First-principles data

compound & symmetry & case & method & density [g/cm³] & mean distance to the nearest neighbour [Å] & lattice constant a [Å] & lattice constant b [Å] & lattice constant c [Å] & β of the conventional cell [°] \\
\hline
monoclinic indium gallium aluminum arsenide InGaAlAs3 & No. 8 & Cm site ordering, fraction of unlike pairs = 57% & DFT (LDA) & 5.060 & 2.459 & 11.53 & 8.143 & 13.50 & 115.3 \\